Within BEEF-vdW, AgCuGa2Te3S [Cm, monoclinic] is found to have a lowest optical phonon at the zone centre (negative if imaginary) of 37.91 cm⁻¹.
NiHgF6 [R-3] was studied in PET-OMat-S (machine-learned potential), where its lowest optical phonon at the zone centre (negative if imaginary) equals 81.80 cm⁻¹.
Ca2Zn3S4Se [I-4m2, tetragonal] was studied in DFT (r2SCAN), where its lowest optical phonon at the zone centre (negative if imaginary) equals -25.55 cm⁻¹, its mean electronic relative permittivity equals 4.711, its long-wavelength refractive index (mean over directions) equals 2.170 and its birefringence (extraordinary less ordinary index) equals -0.025.
Within DFT (r2SCAN), rhombohedral V2O3 (+1% biaxial strain in the (11-20) plane) (remark: doubtful) is found to have a lowest optical phonon at the zone centre (negative if imaginary) of 163.3 cm⁻¹.
Sc2In3Ga3N8 [P3m1, trigonal] was studied in hybrid DFT (HSE06), where its lowest optical phonon at the zone centre (negative if imaginary) equals 44.54 cm⁻¹.
HgCd2Sn2Te5 [Imm2, orthorhombic] was studied in DFT (r2SCAN), where its lowest optical phonon at the zone centre (negative if imaginary) equals 27.59 cm⁻¹.
Sc2RuPt [P4/mmm] (+3% biaxial strain in the (100) plane) was studied in DFT (PBEsol), where its lowest optical phonon at the zone centre (negative if imaginary) equals 115.1 cm⁻¹.
Mg4ZnS4Te [I-4, tetragonal] was studied in DFT (r2SCAN), where its lowest optical phonon at the zone centre (negative if imaginary) equals 90.77 cm⁻¹.
alpha-Li2O (+4.5% uniaxial strain along [001]) was studied in PET-OMAD-S (machine-learned potential), where its lowest optical phonon at the zone centre (negative if imaginary) equals 409.4 cm⁻¹.
Within PET-MAD-S 1.6+D3(BJ) (machine-learned potential), 2H-CrS2 (+3.6% shear strain between [11-20] and [0001]) is found to have a lowest optical phonon at the zone centre (negative if imaginary) of 22.51 cm⁻¹.
Within DFT (PBEsol), Ba2SrWO6 [Fm-3m, cubic] is found to have a lowest optical phonon at the zone centre (negative if imaginary) of -150.3 cm⁻¹, a mean electronic relative permittivity of 4.504, a long-wavelength refractive index (mean over directions) of 2.122 and a birefringence (extraordinary less ordinary index) of 0.000.
Within r2SCAN+D3(BJ), K2NaLiSSe [Pmm2, orthorhombic] is found to have a lowest optical phonon at the zone centre (negative if imaginary) of 84.23 cm⁻¹, a mean electronic relative permittivity of 3.471 and a long-wavelength refractive index (mean over directions) of 1.863.
Within hybrid DFT (HSE06), breithauptite (NiSb) [P63/mmc, hexagonal] is found to have a lowest optical phonon at the zone centre (negative if imaginary) of 136.4 cm⁻¹.
Within DFT (PBEsol), RhGeO4 [Cmmm, orthorhombic] (-1% uniaxial strain along [010]) is found to have a lowest optical phonon at the zone centre (negative if imaginary) of 123.3 cm⁻¹.
Within HSE06+D3(BJ), C2HgN2 [I-42d, tetragonal] (at 0.5 GPa) is found to have a lowest optical phonon at the zone centre (negative if imaginary) of 39.69 cm⁻¹.
Ga2Al2PSb2As [C2] was studied in DFT (PBEsol), where its lowest optical phonon at the zone centre (negative if imaginary) equals 68.21 cm⁻¹.
Within DFT (LDA), Na2CuAsS4 [I-42m, tetragonal] is found to have a lowest optical phonon at the zone centre (negative if imaginary) of 67.57 cm⁻¹.
BaAu2BP [I4mm, tetragonal] was studied in SevenNet-l3i5 (machine-learned potential) (remark: doubtful: it relaxed to a cell whose proportions differ from the given one's by over 8%), where its lowest optical phonon at the zone centre (negative if imaginary) equals -36.49 cm⁻¹.
Cu2GeSTe2 [Imm2] (+3% uniaxial strain along [001], other dimensions held) was studied in PET-OMat-S (machine-learned potential), where its lowest optical phonon at the zone centre (negative if imaginary) equals 54.04 cm⁻¹.
Within vdW-DF3-opt1, MoN [P63/mmc, hexagonal] is found to have a lowest optical phonon at the zone centre (negative if imaginary) of 114.4 cm⁻¹.
KAlH2 [Cmcm, orthorhombic] was studied in PET-OMat-S (machine-learned potential), where its lowest optical phonon at the zone centre (negative if imaginary) equals 91.45 cm⁻¹.
Within DFT (r2SCAN), CaMg2CdO4 [Cmmm, orthorhombic] (+1.5% biaxial strain in the (001) plane) (remark: doubtful: two programs disagree under PBEsol) is found to have a lowest optical phonon at the zone centre (negative if imaginary) of -27.77 cm⁻¹.
V2Nb2CN3 [Pmm2, orthorhombic] was studied in DFT (PBEsol), where its lowest optical phonon at the zone centre (negative if imaginary) equals 154.8 cm⁻¹, its electron-phonon coupling constant λ equals 0.273 and its electrons' mean free path at 300 K equals 5.126 nm.
B5N4As [I-4m2, tetragonal] was studied in SevenNet-l3i5 (machine-learned potential) (remark: doubtful: it relaxed to a cell whose proportions differ from the given one's by over 8%), where its lowest optical phonon at the zone centre (negative if imaginary) equals 137.0 cm⁻¹.
Within DFT (r2SCAN), KSeO2F [P21/m] (-0.8% uniaxial strain along [100]) is found to have a lowest optical phonon at the zone centre (negative if imaginary) of 47.47 cm⁻¹.
AgCuBi [I4mm, tetragonal] (on the lattice of AgCuIn) was studied in DFT (r2SCAN) (remark: doubtful: it relaxed to a cell whose proportions differ from the given one's by over 8%), where its lowest optical phonon at the zone centre (negative if imaginary) equals 81.69 cm⁻¹.
Within DFT (r2SCAN), Ba2TaSnO6 [P4/mmm] (+1.5% uniaxial strain along [110]) is found to have a lowest optical phonon at the zone centre (negative if imaginary) of 36.82 cm⁻¹.
L10 AuCu [P4/mmm, tetragonal] (-2.4% uniaxial strain along [001], other dimensions held) was studied in EAM (force field), where its lowest optical phonon at the zone centre (negative if imaginary) equals 149.7 cm⁻¹.
beta-WP2 (-2% biaxial strain in the (001) plane) was studied in DFT (PBEsol), where its lowest optical phonon at the zone centre (negative if imaginary) equals 170.2 cm⁻¹.
LiHF [C2/m, monoclinic] was studied in DFT (r2SCAN), where its lowest optical phonon at the zone centre (negative if imaginary) equals 178.9 cm⁻¹, its mean electronic relative permittivity equals 1.873 and its long-wavelength refractive index (mean over directions) equals 1.369.
Al4GeHfO10 [Amm2] (at 2.5 GPa) was studied in hybrid DFT (HSE06), where its lowest optical phonon at the zone centre (negative if imaginary) equals 115.3 cm⁻¹.
Within DFT (PBEsol), InAl5Sb6 [P3m1, trigonal] (on the lattice of InGa5Sb6) is found to have a lowest optical phonon at the zone centre (negative if imaginary) of 26.28 cm⁻¹.